First-principles data

InGaZnO4 in the amorphous phase, O atom (bonded to 3 In; to 3 In and 1 Ga without the defect; 3.51 Å from the defect) at interstitial H (charge -1; as a hydroxyl; nearest metals Zn at 2.4 Å, Ga at 2.4 Å, Zn at 2.5 Å, In at 2.7 Å and In at 2.8 Å) by DFT-r2SCAN (remark: such values missed their lab check; a learned potential made the glass; metals trap two of the electrons, and in HSE06 such forms are almost never as stable as charge +1) => C_Q (e²qQ/h) of ¹⁷O 3.03 MHz, EFG tensor asymmetry 0.41